DFT results

BaAg2In10 [Fmmm] was studied in r²SCAN, where its Fermi-level DOS projected onto Ba 5d orbitals (per eV per Ba atom) equals 0.34, its Fermi-level DOS projected onto Ag 4d orbitals (per eV per Ag atom) equals 0.043, its Fermi-level DOS projected onto In 5s orbitals (per eV per In atom) equals 0.11 and its Fermi-level DOS projected onto In 5p orbitals (per eV per In atom) equals 0.31. Within r²SCAN, La4IrPt3 [Pmm2] is found to have a Fermi-level DOS projected onto La 5d orbitals (per eV per La atom) of 0.79, a Fermi-level DOS projected onto La 4f orbitals (per eV per La atom) of 0.076, a Fermi-level DOS projected onto Ir 5d orbitals (per eV per Ir atom) of 0.22 and a Fermi-level DOS projected onto Pt 5d orbitals (per eV per Pt atom) of 0.11. Zr2Cu2Si3 [Cmcm] was studied in r²SCAN, where its Fermi-level DOS projected onto Zr 4d orbitals (per eV per Zr atom) equals 0.72, its Fermi-level DOS projected onto Cu 3d orbitals (per eV per Cu atom) equals 0.067 and its Fermi-level DOS projected onto Si 3p orbitals (per eV per Si atom) equals 0.10. YCu6O8 [Fm-3m] was studied in r²SCAN, where its Fermi-level DOS projected onto Y 4d orbitals (per eV per Y atom) equals 0.005, its Fermi-level DOS projected onto Cu 3d orbitals (per eV per Cu atom) equals 0.094 and its Fermi-level DOS projected onto O 2p orbitals (per eV per O atom) equals 0.080.